DFT results

compound  space group  system  theory  result
triclinic TiZnBi2O6  #1  -  r2SCAN+D4  calculated band gap 3.50 eV
cubic AlFeMnTi  #216  -  r²SCAN  volume 12.7 Å³ per atom
monoclinic V2ZrS5  #12  -  r2SCAN+rVV10  density 3.87 g/cm³; energy above competing phases 52 meV/atom; cohesive energy 5.31 eV/atom; states at Fermi level 0.28 per eV per atom
Pd2O(SO4)  P2/m  -  r2SCAN+rVV10  magnetic moment 0.00 μB per atom
monoclinic FeTlTe2  #14  -  r2SCAN+rVV10  bulk modulus 21 GPa
trigonal Mg2BaSb2  #164  -  the RPA on formation and cohesion (on r2SCAN's orbitals)  formation energy by the RPA -0.97 eV per atom; cohesive energy by the RPA 2.97 eV per atom
rhombohedral RuFeNiMgO6  #146  -  r2SCAN+U  largest atomic moment 3.92 μB; magnetisation 0.68 T; lead of parallel spins over the best other order -119 meV per magnetic atom
hexagonal MoMg3N4  #187  -  r²SCAN  electronic permittivity by r2SCAN 9.86
orthorhombic Fe2MnB  #62  (122) slab  PBEsol  surface energy 3.27 J/m²
monoclinic InFeCa  #10  -  r²SCAN  volume 22.9 Å³ per atom
orthorhombic In3La2Li  #69  -  r²SCAN  formation energy -0.60 eV per atom
MgCdZnO3  P61  -  r²SCAN  formation energy -1.88 eV per atom